formula & space group & case & method & remark & conduction-band effective mass [m_0] & observed \\
\hline
ScInN$_{2}$ & #12 & - & mBJ & - & 0.91 & - \\
CdZn$_{2}$S$_{3}$ & #156 & ε$_{biax}$ = +1.6% in the (0001) plane, all other strains zero & PBEsol & - & 0.14 & - \\
Pb4ICl7 & Pm & - & vdW-DF-cx & doubtful & 0.63 & - \\
6H-SiC & - & ε$_{biax}$ = +1.6% in the (0001) plane, all other strains zero & GFN1-xTB (tight binding) & - & 0.62 & unstrained SiC (6H, P63mc): electron mass = 0.61 m_e \\
InGa$_{2}$Al$_{2}$As$_{5}$ & #160 & - & r2SCAN & - & 0.07 & - \\
Sc$_{5}$Y$_{2}$N$_{7}$ & #12 & - & r2SCAN+rVV10 & doubtful & 0.22 & - \\
Mg3P2 & P-3m1 & - & r2SCAN & - & 0.34 & - \\
GaAlN$_{2}$ & #156 & - & PBEsol & - & 0.24 & - \\